compound & space group & functional & remark & Pugh ratio (K/G) & speed of sound (longitudinal) [km/s] & transverse sound velocity [km/s] & Debye-averaged speed of sound [km/s] & T_D [K] & κ_L,min [W m⁻¹ K⁻¹] \\
\hline
NbFeAs & F-43m & DFT-r2SCAN & - & 1.92 & 6.47 & 3.59 & 4.00 & 481 & 1.2 \\
LiCa2Mn2Si5O14(OH) & P-1 & r2SCAN+U & - & 1.88 & 7.30 & 4.07 & 4.54 & 600 & 1.7 \\
Sr2PdAu3Zn4 & P-4m2 & DFT-r2SCAN & metallic, and in good metals electrons carry most of the heat & 6.01 & 3.21 & 1.18 & 1.34 & 145 & 0.41 \\
orthorhombic MnPdRhS4 & Imma, #74 & DFT-r2SCAN & metallic, and in good metals electrons carry most of the heat & 4.03 & 5.07 & 2.19 & 2.47 & 284 & 0.78 \\